Calculated properties

With DFT-r2SCAN, we obtain for Pt2ScSrZn in I-4m2, #119 an ω_p of 3.85 eV, an rms electron group velocity at E_F of 5.39 ×10⁵ m/s, an electrical resistivity times electron MFP of 19.3 ×10⁻¹⁶ Ω m², a lowest plasma frequency ω_p of 3.54 eV, a maximum plasma energy ħω_p of 4.41 eV and a product of resistivity and electron mean free path along the most favourable axis of 15.5 ×10⁻¹⁶ Ω m².